Computed values

Formula & System & Functional & Remark & O K-edge absorption intensity at the top of peak 1 of 3 (as a cross section) [Mb] & Absolute height of the 2nd of 3 peaks in the oxygen K-edge absorption spectrum [Mb] & O K-edge absorption cross section at the 3rd of 3 peaks [Mb] \\
\hline
a-InGaZnO4 cooled at a rate of 270 × 10¹² K/s & O atom (neighbours Zn at 1.88 Å (which has 4 O), Zn at 1.92 Å (4 O), Zn at 1.98 Å (4 O), Zn at 2.14 Å (5 O); 3.51 Å from the defect) at an O vacancy (charge 0; the missing O was bonded to 1 In, 1 Ga and 2 Zn; nearest metals Zn at 1.7 Å, Zn at 1.7 Å, Ga at 1.7 Å, In at 2.4 Å and In at 3.4 Å), broadening = 1 eV, energy calibrated to expt. ZnO peak & LAK with a full core hole on r2SCAN geometries & not checked against measurements; a learned potential made the glass; includes a lasting rearrangement of the glass & 1.10 & 0.78 & 0.52 \\